We ran r²SCAN on ScZr2Ir3 (P4/mmm) and found that its L* value is 72, its redness (a*) is 13, its b* value is 5 and its colour coordinate C* (CIELAB) is 13.
We ran r²SCAN on Y2Mg3Zn2 (C2/m) and found that its L* value is 81, its redness (a*) is 3, its b* value is 2 and its colour coordinate C* (CIELAB) is 4.
When Sc2Pt3AuSi4 (P-4m2) is calculated with r²SCAN, the L* value is 73, the redness (a*) is 0.00, the b* value is -1 and the colour coordinate C* (CIELAB) is 1.
We ran r²SCAN on FeAu4 (I4/mmm) and found that its L* value is 80, its redness (a*) is 8, its b* value is 2 and its colour coordinate C* (CIELAB) is 9.
When La3Ir2PdSn3 (P-62m) is calculated with r²SCAN, the L* value is 76, the redness (a*) is 1, the b* value is 1 and the colour coordinate C* (CIELAB) is 1.
When Ga3Sn (I4/mmm) is calculated with r²SCAN, the L* value is 95, the redness (a*) is -1, the b* value is 0.00 and the colour coordinate C* (CIELAB) is 1.
We ran r²SCAN on YAgAl (Pnma) and found that its L* value is 76, its redness (a*) is 1, its b* value is 6 and its colour coordinate C* (CIELAB) is 6.
We ran r²SCAN on Ca2MgNi4P3 (P-4m2) and found that its L* value is 75, its redness (a*) is 1, its b* value is 13 and its colour coordinate C* (CIELAB) is 13.